First-principles data

Crystal & Space group & Theory & Result \\
\hline
Mo$_{3}$RbSe$_{3}$ & No. 176 & DFT-r2SCAN & rigidity modulus 19 GPa; E 48 GPa \\
CuAu-ordered InGaP2 & P-4m2 & derived from G0W0 from HSE06 & G0W0 correction to the HSE06 band gap 0.23 eV \\
VMgF$_{5}$ & No. 15 & r²SCAN+U & largest local moment 1.51 Bohr magnetons; spontaneous magnetization 0.00 T; energy of the lowest non-ferromagnetic order relative to the ferromagnetic state -1 meV per magnetic atom \\
MgCaBaAs$_{2}$ & No. 36 & DFT-HSE06 & computed E$_{gap}$ 1.22 eV \\